* a-SiO2 slab with 4.1 surface OH per nm², bis(ethylbenzene)molybdenum adsorbed on a full inhibitor layer of bis(dimethylamino)dimethylsilane (bound by SiMe2(NMe2)2 + H* → SiC4H12N* + C2H7N; 2.1 per nm²), less one molecule per cell,, 1.45 nm² cell: rev-vdW-DF2//r2SCAN+rVV10 (remark: not checked against measurements; one patch of a glass that a learned potential made; the reference layer relaxed to a lower form; the slab has a lower form) adsorption energy for molecular (undissociated) adsorption, negative if favorable -0.85 eV